Relaxed structures from a DFT study of C on P's site at the In core of the 30° Shockley partial in InP (F-43m)

They can include metastable forms and reference structures, such as a clean host or a free molecule. Learned potentials proposed many of the starting structures, and made any amorphous part.

The defect in the dipole's cell (CIn288P287, charge -1), relaxed in r2SCAN:
576
Lattice="22.3452 -20.4671 0.9988 21.172 20.4671 -0.9253 0 0 16.707" pbc="T T T"
P 13.007 9.8 -0.406
In 27.553 7.215 -0.258
P 27.514 9.773 -0.257
In 29.912 10.635 -0.341
In 15.434 10.65 -0.272
P 17.894 6.392 -0.226
P 25.144 6.372 -0.197
In 20.315 7.23 -0.191
P 20.285 9.784 -0.204
In 22.699 10.63 -0.201
P 15.466 13.208 -0.244
P 22.699 13.186 -0.159
In 25.104 14.035 -0.196
In 17.889 14.056 -0.169
In 25.223 3.816 -0.138
P 17.961 16.607 -0.076
P 25.13 16.591 -0.111
In 20.381 17.469 -0.053
In 15.86 0.444 0.035
In 22.947 0.413 0.024
P 13.522 -0.48 0.141
In 28.003 -2.978 0.233
In 13.549 -3.036 0.295
P 30.555 -7.201 0.39
P 33.045 -3.668 0.371
In 11.178 -6.572 0.486
In 32.978 -6.249 0.483
P 11.227 -4.054 0.497
P 8.738 -7.288 0.622
In 6.345 -3.007 0.741
In 35.457 -2.582 0.928
P 6.391 -0.442 0.875
In 4.054 0.469 0.996
P 42.961 -0.442 1.098
In 40.552 0.398 1.149
P 4.406 3.005 1.248
C 35.664 -0.395 1.326
In 6.856 3.837 1.306
P 6.923 6.394 1.421
In 35.931 3.898 1.522
P 9.975 -0.638 1.633
P 35.967 6.448 1.562
In 9.36 7.217 1.615
P 11.892 2.924 1.718
P 33.553 3.051 1.663
In 31.154 7.274 1.7
P 31.132 9.824 1.731
In 11.798 10.696 1.661
In 14.302 3.832 1.844
P 14.244 6.389 1.763
P 28.764 6.383 1.823
P 16.652 9.795 1.826
In 26.313 10.624 1.839
In 28.834 3.82 1.878
P 21.525 6.378 1.904
In 16.668 7.238 1.852
In 23.938 7.222 1.892
P 23.904 9.78 1.884
In 19.073 10.639 1.882
P 19.091 13.195 1.923
P 26.305 13.182 1.878
In 21.504 14.048 1.939
P 31.372 -0.429 1.96
P 19.183 2.978 1.954
P 26.43 2.968 1.954
In 21.599 3.822 1.968
P 21.564 16.605 2.034
In 23.972 17.47 2.003
P 24.183 -0.44 2.11
In 12.244 0.412 2.143
In 19.349 0.428 2.134
In 26.589 0.413 2.072
In 33.766 0.513 2.126
P 16.947 -0.426 2.186
P 19.529 -17.502 2.299
In 21.923 -16.626 2.25
P 22.003 -14.066 2.336
In 24.416 -13.212 2.342
In 21.997 -6.392 2.34
P 21.931 -3.836 2.264
In 17.103 -2.981 2.3
In 24.347 -2.992 2.27
In 17.199 -13.2 2.4
P 24.446 -10.651 2.372
P 17.203 -10.642 2.428
In 19.609 -9.797 2.377
In 26.867 -9.802 2.416
P 19.585 -7.239 2.36
P 26.863 -7.244 2.384
In 14.753 -6.408 2.45
P 14.709 -3.849 2.41
P 29.24 -3.831 2.353
In 31.663 -2.937 2.371
In 29.288 -6.386 2.455
In 9.962 -3.105 2.479
P 31.731 -10.675 2.559
In 12.377 -9.827 2.568
P 12.357 -7.274 2.611
P 34.168 -7.199 2.595
In 7.533 -6.439 2.719
In 36.593 -6.345 2.815
P 7.559 -3.886 2.779
In 7.822 0.431 2.805
P 36.657 -3.791 2.911
In 39.109 -3.001 3.028
P 2.968 -0.437 3.104
In 36.877 0.242 3.121
P 39.338 -0.455 3.215
In 0.573 0.433 3.163
P 8.134 2.932 3.379
P 37.087 2.876 3.536
In 10.591 3.731 3.745
P 10.584 6.315 3.727
In 34.772 7.259 3.669
In 32.405 3.93 3.764
P 32.352 6.474 3.78
In 13 7.225 3.833
P 13.005 9.797 3.77
In 29.929 10.65 3.831
In 27.56 7.231 3.913
P 27.525 9.79 3.918
In 15.428 10.659 3.9
P 15.447 13.222 3.921
P 15.525 2.973 3.97
P 30.04 2.964 3.951
In 17.953 3.822 4.027
In 25.223 3.821 4.034
P 17.886 6.379 3.953
P 25.152 6.379 3.978
In 20.308 7.226 3.987
P 20.285 9.783 3.972
In 22.7 10.635 3.976
P 22.714 13.194 4.017
In 17.876 14.049 4.013
In 25.123 14.052 3.981
In 30.184 0.387 4.076
P 22.817 2.971 4.063
P 17.947 16.602 4.123
P 25.189 16.615 4.064
In 20.36 17.47 4.131
P 20.584 -0.436 4.208
P 27.774 -0.444 4.184
In 15.66 0.428 4.237
In 22.982 0.419 4.188
P 23.126 -17.475 4.337
In 25.544 -16.613 4.343
In 20.722 -2.989 4.347
In 18.282 -16.663 4.384
P 25.627 -14.055 4.435
In 20.785 -13.221 4.429
P 23.211 -7.244 4.436
P 18.319 -3.841 4.382
P 25.571 -3.843 4.377
In 27.995 -2.987 4.416
P 13.22 -0.435 4.37
P 18.382 -14.088 4.471
In 28.051 -13.206 4.501
P 20.811 -10.656 4.463
P 28.092 -10.645 4.516
In 16.001 -9.807 4.528
In 23.225 -9.803 4.457
P 15.976 -7.252 4.521
In 18.378 -6.397 4.451
In 25.633 -6.399 4.461
P 32.999 -3.723 4.533
In 13.475 -2.987 4.478
P 13.6 -10.661 4.625
In 30.52 -9.788 4.628
P 30.537 -7.218 4.566
In 11.115 -6.364 4.673
In 32.958 -6.297 4.656
P 11.058 -3.77 4.691
P 8.733 -7.261 4.798
In 6.431 -3 4.91
In 35.474 -2.959 5.032
P 6.734 -0.439 4.999
In 33.633 0.613 4.98
In 4.285 0.427 5.139
P 42.856 -0.436 5.288
P 35.89 -0.471 5.424
In 40.449 0.425 5.353
P 4.442 2.982 5.414
In 6.879 3.818 5.465
In 35.958 3.846 5.631
P 6.932 6.38 5.584
P 35.978 6.41 5.732
P 33.572 3.051 5.827
In 9.363 7.212 5.785
In 11.795 10.684 5.839
P 11.839 2.889 5.926
P 14.228 6.366 5.945
In 31.152 7.272 5.884
P 31.132 9.822 5.907
In 14.272 3.801 6.033
In 28.825 3.823 6.019
P 28.761 6.385 5.994
In 16.655 7.228 6.026
P 16.644 9.788 5.997
In 26.311 10.619 6.016
P 19.19 2.978 6.128
P 26.424 2.967 6.125
In 21.604 3.822 6.143
P 21.526 6.377 6.08
In 23.94 7.22 6.066
P 23.902 9.777 6.061
In 19.069 10.632 6.058
P 19.09 13.189 6.096
P 26.298 13.175 6.061
In 21.504 14.048 6.11
P 31.514 -0.373 6.162
P 21.571 16.606 6.199
In 23.978 17.479 6.162
P 16.968 -0.435 6.282
P 24.164 -0.444 6.296
In 19.364 0.427 6.269
In 26.563 0.412 6.256
In 21.906 -16.622 6.428
P 21.928 -3.839 6.449
P 19.499 -17.484 6.469
P 21.996 -14.062 6.513
In 24.408 -13.202 6.519
P 24.446 -10.643 6.548
P 19.582 -7.24 6.544
In 21.995 -6.395 6.521
P 14.71 -3.859 6.537
P 29.267 -3.812 6.527
In 17.102 -2.989 6.456
In 24.344 -2.995 6.451
In 17.201 -13.206 6.569
P 17.202 -10.646 6.611
In 19.609 -9.799 6.557
In 26.868 -9.795 6.596
P 26.869 -7.235 6.561
In 14.758 -6.416 6.607
In 29.295 -6.373 6.634
In 31.694 -2.894 6.556
In 12.1 0.405 6.565
P 31.729 -10.682 6.735
In 12.376 -9.833 6.705
P 12.36 -7.281 6.701
P 34.161 -7.213 6.776
In 7.527 -6.454 6.907
In 9.925 -3.104 6.92
In 36.596 -6.394 7.022
P 7.527 -3.905 7.001
P 36.645 -3.843 7.147
In 39.081 -2.991 7.215
P 2.993 -0.425 7.191
In 7.676 0.447 7.234
In 0.589 0.435 7.276
P 39.311 -0.443 7.466
In 36.908 0.437 7.577
P 8.088 2.966 7.582
P 9.929 -0.629 7.744
P 37.089 2.997 7.747
In 34.768 7.257 7.831
In 10.558 3.749 7.942
In 32.384 3.872 7.916
P 10.574 6.327 7.907
P 32.359 6.434 7.949
P 13.005 9.795 7.949
In 12.995 7.225 8.011
In 29.913 10.631 8.007
P 15.554 2.979 8.143
P 30.007 2.993 8.117
P 17.891 6.395 8.128
In 27.555 7.213 8.092
P 27.515 9.771 8.095
In 15.434 10.64 8.084
P 15.463 13.199 8.115
In 30.201 0.443 8.186
P 22.814 2.967 8.242
In 17.968 3.843 8.198
In 25.224 3.814 8.213
P 25.145 6.371 8.155
In 20.313 7.23 8.163
P 20.282 9.785 8.15
In 22.696 10.631 8.153
P 22.696 13.188 8.195
In 17.887 14.048 8.189
In 25.102 14.036 8.158
P 25.127 16.592 8.244
P 27.797 -0.434 8.336
P 17.959 16.603 8.288
In 20.38 17.471 8.306
P 20.54 -0.432 8.392
In 15.858 0.445 8.388
In 22.949 0.412 8.371
P 23.129 -17.476 8.502
In 25.551 -16.616 8.501
In 20.704 -2.985 8.524
P 13.521 -0.48 8.495
In 18.316 -16.631 8.578
P 25.629 -14.058 8.6
In 20.793 -13.212 8.61
P 20.818 -10.651 8.641
In 23.23 -9.8 8.636
P 23.217 -7.241 8.613
In 18.364 -6.393 8.629
In 25.636 -6.394 8.637
P 18.296 -3.834 8.56
P 25.581 -3.837 8.552
In 13.548 -3.037 8.649
In 28.005 -2.979 8.585
P 18.389 -14.066 8.652
In 28.056 -13.22 8.668
P 28.091 -10.655 8.691
In 15.985 -9.805 8.704
P 15.956 -7.244 8.701
P 30.531 -7.225 8.744
P 32.976 -3.735 8.721
P 13.577 -10.646 8.798
In 30.518 -9.796 8.804
In 11.178 -6.573 8.841
In 32.953 -6.311 8.837
P 11.226 -4.055 8.851
P 8.739 -7.291 8.973
In 6.344 -3.006 9.096
In 35.417 -2.922 9.222
P 6.386 -0.441 9.23
In 4.047 0.468 9.352
P 42.954 -0.438 9.461
In 40.554 0.422 9.531
P 35.638 -0.394 9.645
P 4.401 3.003 9.602
In 6.853 3.835 9.661
P 6.919 6.391 9.775
In 35.926 3.868 9.865
P 35.97 6.424 9.91
P 9.974 -0.638 9.987
P 33.519 3.116 10.028
In 9.357 7.212 9.971
In 31.155 7.271 10.044
In 11.795 10.684 10.02
P 11.891 2.924 10.073
P 14.243 6.389 10.119
P 31.134 9.822 10.08
In 14.301 3.832 10.199
In 28.835 3.818 10.229
P 28.766 6.381 10.175
In 16.667 7.24 10.209
In 23.939 7.221 10.245
P 16.649 9.797 10.188
P 23.904 9.778 10.236
In 19.072 10.64 10.239
In 26.314 10.623 10.191
P 26.305 13.18 10.23
P 31.268 -0.454 10.324
P 19.184 2.978 10.306
P 26.431 2.967 10.305
In 21.6 3.821 10.321
P 21.525 6.377 10.257
P 19.087 13.196 10.283
In 21.501 14.049 10.295
In 26.585 0.412 10.417
P 21.56 16.607 10.392
In 23.97 17.47 10.36
P 16.948 -0.426 10.538
P 24.18 -0.442 10.46
In 12.243 0.412 10.498
In 19.35 0.428 10.486
In 21.925 -16.624 10.606
P 21.931 -3.837 10.617
In 24.347 -2.993 10.623
P 19.52 -17.484 10.654
P 22.002 -14.064 10.69
In 24.416 -13.212 10.696
P 24.444 -10.652 10.726
In 19.608 -9.798 10.73
P 19.584 -7.24 10.713
P 26.858 -7.247 10.738
In 21.996 -6.393 10.694
P 29.236 -3.836 10.709
In 17.103 -2.981 10.653
In 33.519 0.65 10.687
In 17.198 -13.204 10.752
P 17.201 -10.645 10.781
In 26.865 -9.805 10.771
In 14.753 -6.41 10.803
In 29.282 -6.392 10.814
P 14.709 -3.85 10.764
In 9.962 -3.104 10.833
In 31.66 -2.949 10.753
P 31.727 -10.681 10.915
In 12.38 -9.834 10.919
P 12.359 -7.279 10.964
P 34.163 -7.211 10.956
In 7.534 -6.441 11.07
P 7.56 -3.888 11.132
In 36.597 -6.384 11.195
In 7.821 0.431 11.158
P 36.647 -3.829 11.303
In 39.096 -3.007 11.386
P 2.961 -0.436 11.462
In 0.564 0.433 11.53
P 39.362 -0.46 11.606
P 8.133 2.932 11.732
In 36.967 0.365 11.756
P 37.09 2.954 11.93
In 34.78 7.249 12.022
In 10.591 3.731 12.099
In 32.383 3.977 12.145
P 10.584 6.315 12.082
P 32.346 6.508 12.142
P 13.005 9.799 12.13
In 13 7.226 12.189
In 29.93 10.648 12.182
P 15.526 2.973 12.324
P 30.035 2.966 12.309
P 17.887 6.378 12.307
P 25.154 6.377 12.33
In 20.309 7.224 12.341
In 27.562 7.23 12.266
P 20.287 9.782 12.325
P 27.526 9.788 12.27
In 22.701 10.633 12.329
In 15.427 10.662 12.267
P 15.444 13.226 12.308
In 25.124 14.05 12.333
P 22.818 2.97 12.416
In 17.954 3.821 12.38
In 25.225 3.819 12.388
P 22.715 13.193 12.369
In 17.873 14.055 12.374
P 25.19 16.613 12.416
P 27.735 -0.451 12.546
In 22.983 0.418 12.541
In 30.129 0.386 12.452
P 17.933 16.609 12.486
In 20.351 17.471 12.49
P 20.585 -0.436 12.561
In 15.661 0.427 12.59
P 23.122 -17.475 12.695
In 25.541 -16.613 12.698
P 18.319 -3.841 12.735
P 25.568 -3.845 12.732
In 20.722 -2.989 12.7
P 13.221 -0.435 12.723
In 18.308 -16.64 12.757
P 18.385 -14.072 12.83
P 25.626 -14.056 12.789
In 20.791 -13.215 12.785
P 20.812 -10.652 12.818
In 23.226 -9.802 12.812
P 23.209 -7.243 12.79
In 18.378 -6.398 12.804
In 25.631 -6.401 12.817
In 13.476 -2.988 12.83
In 27.992 -2.993 12.774
In 28.05 -13.206 12.855
P 28.092 -10.644 12.871
In 16.002 -9.808 12.882
P 15.976 -7.253 12.874
P 30.536 -7.217 12.922
P 32.992 -3.719 12.904
P 13.604 -10.669 12.977
In 30.52 -9.788 12.983
In 11.116 -6.366 13.024
In 32.957 -6.296 13.016
P 11.059 -3.771 13.043
P 8.734 -7.263 13.15
In 6.433 -3 13.262
In 35.458 -2.945 13.419
P 6.737 -0.439 13.352
In 4.29 0.428 13.491
In 33.607 0.636 13.487
P 42.847 -0.436 13.66
In 40.436 0.42 13.769
P 4.444 2.984 13.767
In 6.881 3.821 13.818
P 35.846 -0.46 13.922
P 6.934 6.384 13.938
In 35.956 3.858 14.058
P 35.978 6.419 14.1
In 9.364 7.218 14.14
P 33.557 3.096 14.202
In 11.797 10.699 14.196
P 11.84 2.889 14.279
P 14.229 6.365 14.299
In 31.145 7.285 14.253
P 31.13 9.832 14.265
In 14.273 3.801 14.387
In 28.825 3.824 14.383
P 21.528 6.376 14.432
P 28.759 6.386 14.351
In 16.657 7.226 14.381
In 23.942 7.219 14.419
P 16.648 9.786 14.355
P 23.903 9.776 14.413
In 19.071 10.632 14.411
In 26.312 10.618 14.368
P 19.094 13.188 14.449
P 26.299 13.174 14.413
P 31.467 -0.381 14.525
P 19.191 2.977 14.481
P 26.422 2.969 14.482
In 21.606 3.821 14.496
In 21.507 14.046 14.462
P 21.573 16.603 14.549
In 23.98 17.478 14.514
P 16.969 -0.436 14.635
In 19.366 0.426 14.622
In 26.552 0.414 14.627
P 24.155 -0.445 14.655
P 19.499 -17.486 14.841
In 21.906 -16.622 14.79
P 21.926 -3.839 14.803
In 17.102 -2.989 14.81
In 24.342 -2.995 14.806
P 21.996 -14.062 14.869
In 17.202 -13.203 14.935
In 24.408 -13.201 14.875
P 24.447 -10.642 14.903
In 19.609 -9.798 14.913
P 19.582 -7.24 14.898
P 26.871 -7.233 14.916
In 21.994 -6.395 14.876
P 14.71 -3.858 14.89
P 29.268 -3.809 14.883
In 31.699 -2.899 14.947
In 12.102 0.405 14.919
P 17.202 -10.644 14.968
In 26.87 -9.793 14.951
In 14.759 -6.415 14.96
In 29.298 -6.369 14.993
P 31.733 -10.675 15.089
In 12.377 -9.832 15.055
P 12.36 -7.28 15.052
P 34.166 -7.196 15.134
In 7.528 -6.455 15.26
In 9.927 -3.104 15.272
In 36.587 -6.334 15.399
P 7.528 -3.906 15.353
P 3.003 -0.426 15.543
P 36.609 -3.78 15.562
In 39.055 -2.965 15.574
In 0.602 0.434 15.631
In 7.679 0.448 15.586
P 39.203 -0.414 15.843
P 8.09 2.968 15.934
P 9.931 -0.629 16.098
P 37.074 2.952 16.144
In 36.72 0.366 16.239
In 34.763 7.273 16.192
In 10.559 3.751 16.295
In 32.387 3.883 16.313
P 10.576 6.329 16.26
P 32.356 6.444 16.313
In 12.996 7.229 16.364
P 15.555 2.978 16.497
P 30.009 2.994 16.478
In 30.205 0.442 16.579
P 22.813 2.967 16.597
In 17.969 3.84 16.551
P 20.538 -0.431 16.747
P 27.799 -0.433 16.699
P 23.137 -17.476 16.857
In 25.556 -16.613 16.854
P 18.296 -3.833 16.914
P 25.58 -3.837 16.906
In 20.704 -2.984 16.878
In 18.295 -16.653 16.951
P 18.384 -14.081 17.011
P 25.634 -14.054 16.954
In 20.787 -13.218 16.966
In 28.061 -13.212 17.021
P 20.816 -10.655 16.995
P 28.101 -10.646 17.044
In 23.228 -9.801 16.99
P 23.217 -7.242 16.967
In 18.364 -6.392 16.983
In 25.636 -6.394 16.991
In 15.985 -9.801 17.06
P 15.956 -7.24 17.055
P 13.575 -10.633 17.153
In 30.528 -9.776 17.157
